First-principles data

[r2SCAN+rVV10] PuAu2KBr8 (space group P-1): centre of gravity of the occupied Pu 5f states with respect to the top of the valence band = -1.48 eV, number of 4p electrons per bromine atom in filled states = 5.3, centre of gravity of the occupied Br 4p states with respect to the top of the valence band = -2.10 eV
[r2SCAN+U+rVV10] NiTl2Cl5 (space group P4/mmm): centre of gravity of the occupied Cl 3p states with respect to the top of the valence band = -1.83 eV
[DFT (r2SCAN)] Ag2ThP2 (space group P-3m1): centre of gravity of the occupied P 3p states with respect to the top of the valence band = -2.75 eV
[r2SCAN+rVV10] CsLaZnSe3 (space group Cmcm): centre of gravity of the occupied Zn 3d states with respect to the top of the valence band = -6.15 eV, number of 4p electrons per selenium atom in filled states = 4.9, centre of gravity of the occupied Se 4p states with respect to the top of the valence band = -1.36 eV